Simulation summary

Formula & Case & Method & Remark & Binding energy to a neighboring Ir vacancy (positive = attractive) [eV] \\
\hline
Na on Ir's site in amorphous Ir45Ta55 & mean over sites & DFT-r2SCAN & not checked against measurements; a learned potential made the glass; only 2 sites gave a value; sites were chosen for an easy hop of the host's atom & 0.04 \\